## UFe4C4 (I4/m)
mBEEF results
net magnetic moment μ: 0.6 μB per atom

## ZrTiFe2Ir2Ga2 (P-4m2)
HSE06 results
theoretical min. direct gap: 1.322 eV

## hexagonal Hf₄Si₂GeZn (P6̄m2)
r²SCAN results
density of states within about 0.2 eV of the Fermi energy: 0.529 states/eV per atom

## monoclinic C₇H₅P (Pc)
rVV10 results
remark: doubtful
m_h* (harmonic average over directions): 2.526 m_e

## tetragonal zirconium lithium germanide ZrLiGe (I4/mmm)
SCAN results
remark: doubtful: it includes the strain energy of another functional's geometry
heat of formation: -0.7 eV/atom

## tetragonal calcium silver selenide CaAg₂Se₄ (I4₁/a), at 1 GPa
PBEsol results
reflectivity R(λ = 589 nm): 49.86 %
n(589 nm): 2.042
extinction coefficient at 589 nm: 2.653
n(193 nm): 1.613
extinction coefficient at 193 nm: 1.773

## rhombohedral intermetallic In₂Sn₅ (R3̄m)
LAK results
remark: doubtful
density of states within about 0.2 eV of the Fermi energy: 0.424 states/eV per atom

## trigonal lithium titanium chloride Li₂TiCl₆ (P3̄1m), in the Li₂TiBr₆ lattice
LDA results
theoretical bandgap: 2.2 eV